According to HSE06 ΔSCF on r²SCAN+rVV10 geometries, a surface Zn atom (bonded to 2 O, and to 2 F of the adsorbate; level with the adsorbate-free surface's top heavy atom) beside the adsorbed product of the step WF5* → WF4* + F* (earlier: WF6 dissociates at its bond to F) on bare wurtzite ZnO(10-10) (coverage 0.75 per nm²) (remark: its lab check passed, but had no case like this; its calibration, in a metal, may not carry over; the product may have lower forms) has a core-level Zn 2p3/2 binding energy (from the vacuum level of the adsorbate-free surface, calibrated to one measured line) of 1027.11 eV.